Computed values

Compound & Case & Functional & Remark & Zr 3d5/2 core-level shift with respect to the substrate line [eV] & Zr 3d5/2 initial-state shift vs. the substrate line [eV] & Core-hole screening contribution to the Zr 3d5/2 BE shift relative to the substrate signal [eV] \\
\hline
ZrO2(-111) (monoclinic, clean surface) & surface Zr atom (bonded to 5 O, and to C of the adsorbate; 1.0 Å below the adsorbate-free surface's top heavy atom) beside reacted CF2 (split into CF (on O and Zr) and F (on Zr)), surface coverage 0.75 nm⁻² & r²SCAN ΔSCF on r²SCAN+rVV10 geometries & its lab check passed, but had no case like this; other products may be lower; less sure for a transition metal in a compound & -0.06 & -0.11 & 0.05 \\